First-principles data

Formula; Theory; Result
hexagonal Tm (10-10) on a tetragonal PrOI (001) substrate; r2SCAN+rVV10; "shortest interatomic distance across the interface 3.02 Å; interface dipole barrier 0.428 eV"
orthorhombic PdSi (111) on a cubic LaMg (110) substrate; r2SCAN+rVV10; "work of separation W_sep 2.94 J/m^2; shortest interatomic distance across the interface 2.65 Å; work function of PdSi minus that of LaMg 1.28 eV"